Calculated properties

According to r2SCAN on HSE06 geometries, Hf incorporated on the Al sublattice neighboring C incorporated on the N sublattice in wurtzite aluminum nitride [P6_3mc, no. 186] (charge +1, spin 1/2, about C3v symmetry, nucleus: Al with 4 N at 1.89 Å, 4.26 Å from the atom with the most spin, mean of 6 alike) (remark: the isotropic part lacks core polarization) has a ²⁷Al isotropic hyperfine coupling constant of 0.00 MHz and an axial part b of the aluminum-27 hyperfine interaction (A∥ = A_iso + 2b) of 0.60 MHz.